At the PBEsol+SOC level, TiRh$_{3}$ [Pm$\bar{3}$m] shows a density of states within about 0.2 eV of the Fermi level of 0.936 states/eV per atom. At the DFT (PBE) level, VSn2S2Se4 [C2/m] shows a density of states within about 0.2 eV of the Fermi level of 0.574 states/eV per atom, a spin polarisation near the Fermi level of 58.68 % and a largest spin moment on one atom of 1.133 μB.